1. a-Al₂O₃ (7.2 OH/nm²), reaction Mo(C6H6)2 → Mo(C6H6)* + C6H6 at a full inhibitor layer of acetylacetone (enol) (bound by Hacac + OH* → C5H7O2* + H2O; 3.6 per nm²), less one molecule per cell,, surface cell area 1.11 nm²: optB88-vdW//r2SCAN+rVV10 (remark: not checked against measurements; a lower path may exist; a structure isn't fully relaxed; from a constrained structure, not a true saddle; one patch of a glass that a learned potential made; the constraint may raise the top; the slab has a lower form; the true top may be higher) saddle-point energy relative to the isolated reactants 1.55 eV, change in transition-state energy due to the inhibitor (inhibited − uninhibited, most favorable site on each) 0.93 eV
2. model SiOCH: methylated a-SiO₂, 2.8 Si-CH₃ nm⁻², 1.4 OH nm⁻², reaction [C8H17O3P]H* + RuO4 → [C8H17O3P]ORuO2(OH)* at a full inhibitor layer of octylphosphonic acid (bound by OctPO3H2 + OH* → PC8H18O3* + H2O; 0.7 per nm²), surface cell area 1.45 nm²: ωB97M-V//r2SCAN+rVV10 (remark: not checked against measurements; its electronic state is in doubt; one patch of a glass that a learned potential made; the slab may have a lower form) saddle-point energy relative to the isolated reactants 0.69 eV, activation energy Ea referenced to the adsorbed state 1.18 eV
3. amorphous Si3N4 with 4.3 NH2 and 4.3 NH per nm², reaction N-[C4H8O]* + Hf(OtBu)4 → N-Hf(OtBu)3* + [C4H8O]OtBu* (Hf(OtBu)4 = tetrakis(tert-butoxo)hafnium) at a full inhibitor layer of butanal (bound by butanal → C4H8O*; 0.9 per nm²), 1.16 nm² cell: r2SCAN+rVV10 (remark: not checked against measurements; a higher saddle may lie on the way; an unconfirmed saddle; its edge-sharing tetrahedra may be unusually reactive; one patch of a glass that a learned potential made; the slab has a lower form) saddle-point energy relative to the isolated reactants 1.23 eV
4. Ru(0001) (clean surface), reaction Ru(dmpd)2 → C14H21Ru* + H* (by C-H scission; Ru(dmpd)2 = bis(2,4-dimethylpentadienyl)ruthenium) at a full inhibitor layer of bis(dimethylamino)dimethylsilane (bound by SiMe2(NMe2)2 → SiC6H17N2* + ½ H2; 1.9 per nm²), less one molecule per cell,, surface cell area 1.57 nm²: r2SCAN+rVV10 (remark: not checked against measurements; a higher saddle may lie on the way; a spectator ligand has slipped on or left its metal; an unconfirmed saddle; the inhibitors move aside, over an unknown barrier) saddle-point energy relative to the isolated reactants -0.93 eV, change in transition-state energy due to the inhibitor (inhibited − uninhibited, most favorable site on each) 2.72 eV
5. W(110) (clean surface), reaction [C4H10O3P]H* + MoCl5 → [C4H10O3P]MoCl4* + HCl at a full inhibitor layer of butylphosphonic acid (bound by BuPO3H2 → PC4H10O3* + ½ H2; 5.4 per nm²), surface cell area 1.48 nm²: r2SCAN+rVV10 (remark: not checked against measurements; from a constrained structure, not a true saddle) saddle-point energy relative to the isolated reactants 0.37 eV
6. clean TiN(100) surface, reaction Ru(PhEt)(Et-chd) → Ru(PhEt)* + Et-chd* (Ru(PhEt)(Et-chd) = (1-ethyl-1,4-cyclohexadiene)(ethylbenzene)ruthenium) at a full inhibitor layer of butanethiol (bound by BuSH → C4H9S* + ½ H2; 5.6 per nm²), less one molecule per cell,, surface cell area 1.78 nm²: rev-vdW-DF2//r2SCAN+rVV10 (remark: not checked against measurements; a structure isn't fully relaxed; from a constrained structure, not a true saddle; the reference layer relaxed to a lower form) saddle-point energy relative to the isolated reactants 4.40 eV, activation energy Ea referenced to the adsorbed state 4.97 eV, change in transition-state energy due to the inhibitor (inhibited − uninhibited, most favorable site on each) 4.01 eV